| formula | space group | case | method | result |
|---|---|---|---|---|
| KBr (potassium bromide) | P63/mmc | - | r²SCAN+U ΔSCF | Stokes shift of Eu²⁺ 0.16 eV; depth of Eu²⁺'s 5d level below the conduction band 0.76 eV |
| HT-TiPtGe | Pnma | (112) face | DFT-r2SCAN | surface energy 1.6 J/m2 |
| α-dirhodium trioxide | - | (01-12) face | DFT-r2SCAN | ionization energy 5.0 eV |
| HfNH | R-3m | - | r²SCAN+rVV10 | volume 10 Å³/atom |